First-principles data

[r²SCAN] Ce3Pd6Sb5 [Pmmn]: formation energy from the elements = -0.95 eV per atom
[r2SCAN+rVV10] Hf2MoO6 [P-1]: formation energy from the elements = -3.18 eV per atom